| Formula | Symmetry | System | Method | Remark | Result |
|---|---|---|---|---|---|
| Ni4LuP2 | P42/mnm, #136 | r2SCAN-optimized geometry | LAK + Boltzmann transport with a constant mean free path | not checked against measurements | three-axis-averaged transverse orbital Δρ/ρ(0) at Bℓ = 100 T nm (ℓ the mean free path) 3.4 %; three-axis-averaged transverse orbital Δρ/ρ(0) at Bℓ = 1000 T nm (ℓ the mean free path) 64 %; longitudinal Lorentz-force magnetoresistance Δρ/ρ0 (three-axis mean, B × mean free path = 100 T nm) 1.6 %; longitudinal Lorentz-force magnetoresistance Δρ/ρ0 (three-axis mean, B × mean free path = 1000 T nm) 23 % |
| a-HfO2 | - | one Ne atom, at rest in the deepest energy well of a single cell, centered 2.33 Å from the closest atom of the undisturbed matrix, with a closest contact of 2.44 Å between Ne and O | r2SCAN+rVV10 | a learned potential made the glass; bonds of the glass change; a structure isn't fully relaxed | net Bader charge of the neon atom -0.05 e; maximum atomic displacement of the glass 0.70 Å; energy cost of deforming the glass 0.09 eV |
| Ge(100)(2×1) with two F atoms per dimer (one on each Ge) | - | etch step (*Ge)2(*GeF)GeF + HF(g) → (*Ge)2GeF2 + *GeHF (HF breaking the Ge-Ge dimer bond), 1.28 nm² slab model | r2SCAN+rVV10 | - | barrier ZPE correction (referenced to the adsorbed initial state) -0.05 eV; ZPE correction to the transition-state energy relative to the separated reactants 0.02 eV; ΔZPE for reactant adsorption 0.07 eV; ZPE(product) − ZPE(separated reactants) 0.01 eV |
| Si(100)(2×1) with two F atoms per dimer (one on each Si) | - | etch step (*O)(*Si)(*SiF)SiF + HF(g) → (*O)(*Si)SiF2 + *SiHF (HF breaking the Si-Si dimer bond; O inserted in one of its back bonds), 1.18 nm² slab model | HSE06-D3(BJ)//r2SCAN+rVV10 | not checked against measurements | pre-reaction adsorption energy (negative = favorable) -0.27 eV; energy of reaction (infinitely separated reactants to product) -1.77 eV |
| an extra Co atom in amorphous InGaZnO4 | - | charge +2, mean over cells | HSE06 on r2SCAN geometries | not checked against measurements; a learned potential made the glass; an electronic state is unsure | activation barrier for moving 10 Å from the ground-state site 2.23 eV |
| amorphous In-Ga oxide (In:Ga = 1:2) | - | O atom (bonded to 3 Ga; 3.81 Å from the defect) (the lower in coupling of 2 such) at an O vacancy holding two H (charge 0; as two H on metals; the missing O was bonded to 4 Ga; nearest metals Ga at 1.6 Å, Ga at 2.1 Å, Ga at 2.3 Å, Ga at 2.3 Å and Ga at 3.2 Å) | LAK on r2SCAN geometries | such values missed their lab check; a learned potential made the glass | ¹⁷O quadrupole coupling C_Q (eQV_zz/h) 5.15 MHz |
| bare Cu(111) | - | reaction OctSH → C8H17S* + H* (by S-H scission; OctSH = 1-octanethiol), 1.48 nm² cell, gas at 10 Pa | transition-state theory on r2SCAN+rVV10 | this method missed its lab check on sticking probabilities | Ea(from adsorbed state, 250 °C) in the Arrhenius rate law 0.39 eV; log10(A / s⁻¹) for the reaction from the adsorbed state at 250 °C 13.4; log10 of the forward rate constant from the adsorbed state (s⁻¹) at 250 °C 9.7; log10 of the reverse rate constant in s⁻¹ at 250 °C 2.4; log10 of the reaction probability at 250 °C 0.0 |
| ZrHfO4 | Pc, #7 | C-for-O substitution (CO), polar orthorhombic phase, Hf and Zr in alternate (001) planes, charge +2, at a 4-fold site of O, C1 symmetry, local vibrational mode: the highest of 2, mainly a stretch of O-C | PBEsol at r2SCAN's lattice | its lab check passed, but had no case like this | ω_harm 869 cm-1 |
| gaseous B(OH)⁺ | - | doublet, cation of: hydroxoboron | ωB97X-D3(BJ) | - | d(B–O) 1.217 Å |
| Ga-substituted Al0.67Sc0.33N in the layered hexagonal phase, kept flat, with Ga at 8.33% cation-site occupancy | - | fully relaxed, single Al28Sc16Ga4N48 SQS | r2SCAN+rVV10 | - | effective number of nearest neighbors of Al 4.5; mean bond length at Al sites 1.975 Å; effective number of nearest neighbors of Sc 4.8; mean bond length at Sc sites 2.111 Å; effective number of nearest neighbors of Ga 4.4; mean bond length at Ga sites 2.013 Å |
| BI3(a) → BI2(a) + I(a) on the Mo(110) surface with a preadsorbed boron density of 23.2 atoms/nm² | - | lateral cell area: 1.12 nm² | harmonic transition-state theory on optB88-vdW//rev-vdW-DF2 | the same calculation in rev-vdW-DF2 missed its lab check on clean surfaces' barriers; an adsorbed state may be short-lived | 200 °C forward rate constant, log10(k/s⁻¹) 11.8; 300 °C forward rate constant, log10(k/s⁻¹) 11.9; 400 °C forward rate constant, log10(k/s⁻¹) 11.9 |
| amorphous InGaZnO4 | - | Ga atom (with a share of the trapped electrons; neighbours O at 1.84, 1.84 and 1.94 Å; nearest metal Ga at 2.60 Å; 2.92 Å from the defect) at an O vacancy holding one H (charge -1; as H on metal; the missing O was bonded to 1 In, 1 Ga and 1 Zn; nearest metals Zn at 2.0 Å, In at 2.1 Å, Ga at 2.2 Å, Ga at 2.6 Å and Ga at 2.9 Å) | LAK on r2SCAN geometries | such values missed their lab check; a learned potential made the glass; it may ionize in a larger cell; metals trap two of the electrons, and in HSE06 such forms are almost never as stable as charge +1 | ⁷¹Ga C_Q 26.6 MHz; EFG asymmetry parameter η 0.79 |